First-principles data

Calculations on BaAl2S2Se2 (space group Cccm, #66) with DD-r2SCANH yield a calculated band gap of 5.01 eV.
With r2SCAN, we obtain for Hf3Ti5Co4Au4 (space group Cm, #8) a formation energy of -0.35 eV per atom.
With r2SCAN, we obtain for the (010) surface plane of Nb3As2P (space group Imm2, #44) (film thickness 15.2 Å) a surface energy of 2.62 J/m².
With MACE-MPA-0+D3(BJ) (machine-learned potential), we obtain for a neutral vacant O site (site 1 of 8) in Mg3Ga2GeO8 (space group Cm, #8) (supercell size: 28 atoms, reference: pure elements) a formation energy of 4.79 eV.
With r2SCAN, we obtain for the (010) surface plane of scotlandite (lead sulfite) (film thickness 5.3 Å) a surface energy of 0.35 J/m².
With r2SCAN+rVV10, we obtain for a Pd substitutional on Cu in ScNiCu (space group I4mm, #107) (1 out of 9) a substitution energy of -0.74 eV.
Calculations on a neutral vacant Ti site (site 2 of 2) in TiSi2C3 (space group Cm, #8) (supercell size: 48 atoms, reference: pure elements) with r2SCAN yield a formation energy of 6.64 eV.
Calculations on a Bi substitutional on Sb (site 2 of 3) in SbS (space group P-3m1, #164) (1 out of 18) with M05-2X yield a calculated widest gap near the Fermi level of 1.705 eV and a calculated gap between filled and empty levels of 1.705 eV.
Calculations on NbWO5 (space group P4/nmm, #129) with CHGNet 0.3.0 (machine-learned potential) yield a volume of 15.1 Å³ per atom.
Calculations on the (100) surface plane of stannite Ag2CdGeSe4 (film thickness 5.9 Å) with PET-OMAD-S (machine-learned potential) yield a surface energy of 0.50 J/m².
Calculations on a neutral vacant Fe site (next to 8 Fe) in Fe7Al2 (space group P-3m1, #164) (periodic cell with 36 atoms) with HISS yield a density of states within about 0.4 eV of the Fermi level of 0.277 states/eV per atom, a spin polarisation near the Fermi level of -13.90 %, a net spin moment of the cell of 72.33 μB and a largest spin moment on one atom of 3.006 μB.
With HSE06, we obtain for the (010) surface of Sr2NiGe2 (space group C2/m) (8.6 Å film) a density of states within about 0.2 eV of the Fermi level of 0.399 states/eV per atom.
Calculations on MnGaGe (space group P4/nmm, #129) with PBEsol yield a density of states within about 0.4 eV of the Fermi level of 0.588 states/eV per atom, a spin polarisation near the Fermi level of -40.81 % and a largest spin moment on one atom of 1.749 μB. In the lab, it shows an ordered moment of 1.66 μB (Cu2Sb type, for Mn, M(I) site).
Calculations on a Bi substitutional on Hf in HfVS4 (space group P-3m1, #164) (1 out of 6) with r2SCAN yield a density of states within about 0.4 eV of the Fermi level of 0.456 states/eV per atom, a spin polarisation near the Fermi level of 73.03 %, a net spin moment of the cell of 6.131 μB and a largest spin moment on one atom of 1.309 μB.
With r2SCAN+rVV10, we obtain for the (010) surface plane of BeGeN2 (space group Pna2_1, #33) (film thickness 8.9 Å) an electron affinity of 3.41 eV.
Calculations on a Te substitutional on Se (site 3 of 5) in Cd3Hg2Se5 (space group Cm, #8) (1 out of 15) with HSE06 yield a substitution energy of 0.34 eV.